## P substituting for Sc at the coincidence interface of Al3Sc(111) with two sheets of graphene, a single solute atom per 0.87 nm², 3:16 in-plane cell ratio, misoriented by 30°, graphene strained 1.8%/1.8%
RPBE+D4 results
remark: the same calculation in r2SCAN missed its lab check; an idealized interface, with no sites tried inside the graphene
change in ideal work of separation per segregant atom, Rice-Wang thermodynamic model, segregant on the Al3Sc fracture surface (negative if embrittling): -0.11 eV

## bare TiN(100), reaction HfCl4 → HfCl3* + Cl* at a full inhibitor layer of pyridine (bound by pyridine → C5H4N* + ½ H2; 4.5 per nm²), less one molecule per cell,, 1.78 nm² cell
r2SCAN+rVV10 results
remark: an unconfirmed saddle; other bonds change too
Bader charge on the reacting Ti atom in the transition state: 1.96 e
Bader charge on the reacting N atom in the transition state: -1.77 e
Bader charge on the reacting Hf atom in the transition state: 2.25 e
Bader charge on the reacting Cl atom in the transition state: -0.68 e

## reaction Mo((CH3)3CN)(N(CH3)2)2* → Mo(N(CH3)2)2* + (CH3)3CN* on Si-terminated Mo3Si(110)
r2SCAN+rVV10//rev-vdW-DF2 results
remark: this method puts whole depositions too far uphill
reaction energy with each species adsorbed separately: -0.61 eV

## gaseous As(OMe)3, name: trimethoxyarsine
binary-encounter-Bethe (BEB) theory on Hartree-Fock orbitals with an ωB97M-V threshold results
remark: not checked against measurements
total electron-impact ionization cross section at 10 eV: 0.0452 Å²
total electron-impact ionization cross section at 12 eV: 0.308 Å²
total electron-impact ionization cross section at 15 eV: 1.39 Å²
total electron-impact ionization cross section at 20 eV: 4.26 Å²
total electron-impact ionization cross section at 30 eV: 9.33 Å²
total electron-impact ionization cross section at 50 eV: 14.1 Å²

## reaction WOCl4(g) + 4 SiH2Cl2(g) → WSi2(s) + SiCl4(g) + SiCl3OH(g) + H2(g) + 5 HCl(g)
r2SCAN+rVV10//rev-vdW-DF2 results
remark: this method missed its lab check, putting depositions too far uphill
electronic contribution to the reaction energy: -0.30 eV
Gibbs free energy of reaction at 200 °C and 1 bar partial pressure of each gas: -1.80 eV
Gibbs free energy of reaction at 300 °C and 1 bar partial pressure of each gas: -2.10 eV
Gibbs free energy of reaction at 400 °C and 1 bar partial pressure of each gas: -2.41 eV

## reaction hfac* → CF3C(O)CC(CF3)O* + H* on Al-terminated θ-CuAl2(001), hfac: hexafluoroacetylacetonate
harmonic transition-state theory on optB88-vdW//rev-vdW-DF2 results
remark: the same calculation in rev-vdW-DF2 missed its lab check on barriers; the saddle has no imaginary mode on a rigid slab; the surface itself rearranges; a much lower path may exist
log10 of the site-normalized backward rate constant in s⁻¹ at unit coverages, 300 °C: 1.4

## ZnInGaO4 (space group #160), silicon-on-zinc substitution, orientationally averaged, ordered configuration, 1×10²⁰ cm⁻³ defects in the +2 charge state, without scattering by free carriers
r2SCAN + T-matrix and Boltzmann transport results
remark: this method missed its lab check on dopants that give free carriers; the defect's scattering is probably a little low; the real, disordered material conducts heat much less well
κL at 200 K: 27.6 W m-1 K-1
κL at 400 K: 13.4 W m-1 K-1
κL at 600 K: 9.02 W m-1 K-1

## pristine Ru(0001), HfCl4 adsorbed on a full inhibitor layer of 1,2,4-triazole (bound by triazole → C2H3N3*; 3.8 per nm²), less one molecule per cell,, 1.57 nm² supercell
r2SCAN+rVV10 results
remark: not checked against measurements
adsorption energy for molecular (undissociated) adsorption, negative if favourable: -2.81 eV

## amorphous Al2O3 surface bearing 7.2 OH groups per nm², inhibitor layer of butylsilane (bound by SiH3(nBu) + H* → SiC4H11* + H2), 1.11 nm² supercell
HSE06-D3(BJ)//r2SCAN+rVV10 results
remark: r2SCAN+rVV10 missed its lab check on layers' densities and losses; one patch of a glass that a learned potential made; sensitive to the site; the slab has a lower form
coverage-dependent reaction energy per added molecule (0 to 0.9 molecules per nm²): -1.56 eV
coverage-dependent reaction energy per added molecule (0.9 to 1.8 molecules per nm²): -1.61 eV
coverage-dependent reaction energy per added molecule (1.8 to 2.7 molecules per nm²): -1.19 eV
coverage-dependent reaction energy per added molecule (2.7 to 3.6 molecules per nm²): -1.15 eV

## a single Mo adatom on Al(100)
RPBE results
remark: the same calculation in r2SCAN+rVV10 missed its lab check on metal adatoms; the adatom is metastable, as it's lower once it enters or rearranges the surface; functionals disagree on its spin
adatom adsorption energy, E_ads = E(slab+atom) − E(slab) − E(atom): -3.610 eV

## 4H-SiC (P63mc) with Sb on 6.25% of the Si sites (3.0×10²¹ cm⁻³), periodic array of neutral dopants, site beside 4 C (quasi-cubic), at the undoped r2SCAN lattice, site symmetry 3m, no spin-orbit coupling
TASK on r2SCAN geometries results
remark: the same calculation in HSE06 missed its lab check; another form is close in energy, and other methods may prefer it; the Fermi level is uncertain
Fermi energy referenced to the VBM: 3.366 eV

## elementary step SiHBr2* → SiHBr* + Br* on Si-terminated MoSi2(10-11) (hexagonal phase)
RPBE//rev-vdW-DF2 results
remark: not checked against measurements; the surface itself rearranges
reaction energy with each species adsorbed separately: -0.70 eV

## W (space group #229), O interstitial at the 1/2⟨111⟩ 71° mixed dislocation, dislocation with b = 1/2⟨111⟩ lying along ⟨111⟩ in the (110) slip plane, defect–image distance 8.2 Å along the line
PBEsol results
remark: the same calculation in r2SCAN missed its lab check
binding energy to the dislocation (positive = attractive): 2.78 eV

## Σ17 (530) symmetric tilt GB about [001] in CsCl-type NiAl
r2SCAN results
remark: not checked against measurements
work of separation (W_sep): 3.06 J m⁻²

## pyrrole adsorbed on amorphous Si3N4 with 4.3 NH2 and 4.3 NH per nm², molecularly adsorbed at 0.86 per nm²
ωB97M-V//r2SCAN+rVV10 results
remark: not checked against measurements; one small patch, and a learned potential made the glass; the surface is metastable, as it has a lower form
binding energy to the surface (negative if bound): -0.78 eV

## the aqueous equilibrium [Ru(NH3)5(H2O)]³⁺ + NH3 ⇌ [Ru(NH3)6]³⁺ + H2O
r2SCAN-D4/SMD//B3LYP-D4 with 12 explicit outer waters results
remark: the same calculation in ωB97M-V/SMD missed its lab check; the method's mean absolute error on like measurements is 1.9 log units
log10 of the complex formation constant at 25 °C: 4.6

## bare Cu(111), bis(cyclopentadienyl)ruthenium adsorbed on a full inhibitor layer of aniline (bound by aniline → C6H6N* + ½ H2; 5.4 per nm²), less one molecule per cell,, 1.48 nm² cell
transition-state theory on optB88-vdW//r2SCAN+rVV10 results
remark: not checked against measurements; with estimated vibrations
Arrhenius activation energy of molecular desorption at 250 °C: 0.63 eV
150 °C rate constant for desorption as the intact molecule, as log10(k/s⁻¹): 8.8
250 °C rate constant for desorption as the intact molecule, as log10(k/s⁻¹): 10.2
350 °C rate constant for desorption as the intact molecule, as log10(k/s⁻¹): 11.2

## initially bare HfO2(-111) (monoclinic phase), 0.8 O/nm² exchanged, 2 Cl in for every O out, reaction O(surface) + 2 HCl(g) → 2 Cl(surface) + H2O(g), 1.31 nm² surface cell
r2SCAN+rVV10 results
remark: not checked against measurements
cumulative average reaction energy up to this coverage, starting from zero: -2.42 eV

## HCl-adsorbed α-quartz SiO2(0001) (2.8 molecules/nm², initially bare with Si–O–Si termination), removal of one surface atom as SiCl4(g), 1.44 nm² surface cell
rev-vdW-DF2//r2SCAN+rVV10 results
remark: not checked against measurements; a rebuilt layer, which a real surface needn't reach; an upper bound
energy required for removal at the least strongly held site found, any ligands being taken from the surface: 5.69 eV

## dissociative electron attachment to gas-phase RuHF2 yielding RuF2⁻ + H
ωB97M-V//ωB97X-D3(BJ) results
remark: not checked against measurements
thermodynamic threshold (T = 0 K): 0.29 eV

## AlH(CH3)2Br adsorbed on Al-terminated γ-TiAl(110)
rev-vdW-DF2 results
remark: this method missed its lab check; a bond is so stretched that an adsorbate may be little more than its pieces; some starts fell apart, so it may be short-lived
E_f (vs. Al(s), HBr(g), CH4(g), H2(g)): -1.28 eV

## gaseous NbBr4, name: niobium tetrabromide
B2GP-PLYP-D3(BJ)//ωB97X-D3(BJ) results
remark: not checked against measurements
vertical IE: 7.31 eV
adiabatic ionisation energy: 7.23 eV
vertical electron affinity (VEA): 2.24 eV
EA (adiabatic): 2.61 eV
vertical electron detachment energy of the anion: 2.85 eV

## N on Si's site near the interface of pseudomorphic Si0.75Ge0.25 on Si(001), 3.7 Å on the silicon side of interface no. 1
HSE06 results
remark: one site in one model; this method missed its lab check
trap energy ET − EV for the +1/0 transition, with respect to the Si0.75Ge0.25 valence band: 0.17 eV
trap energy ET − EV for the 0/-1 transition, with respect to the Si0.75Ge0.25 valence band: 0.62 eV

## the reaction CH3C(O)CC(CH3)O* → CH3CCC(CH3)O* + O* on Ru/Si-terminated CsCl-type RuSi(110)
optB88-vdW//rev-vdW-DF2 results
remark: not checked against measurements
reaction energy with each species adsorbed separately: 0.05 eV